We ran transition-state theory on PBEsol on a single Cu adatom on Cu(111) with Mn in a quarter of its top layer (remark: not checked against measurements; the added element's arrangement is assumed) and found that its rate per path of hopping in the easiest direction (25 °C) is 1.2e+08 s⁻¹, its rate per path of hopping in the easiest direction (100 °C) is 8.4e+08 s⁻¹, its rate per path of hopping in the easiest direction (250 °C) is 8e+09 s⁻¹ and its rate per path of hopping in the easiest direction (400 °C) is 2.8e+10 s⁻¹. When an individual W adatom on Ru(0001) in the presence of 0.25 ML of coadsorbed S is calculated with transition-state theory on PBEsol (remark: not checked against measurements; the added element's arrangement is assumed; the prefactor is assumed, and may be tenfold off), the rate per path of hopping in the easiest direction (25 °C) is 0.00029 s⁻¹, the rate per path of hopping in the easiest direction (100 °C) is 0.70 s⁻¹, the rate per path of hopping in the easiest direction (250 °C) is 5400 s⁻¹ and the rate per path of hopping in the easiest direction (400 °C) is 820000 s⁻¹.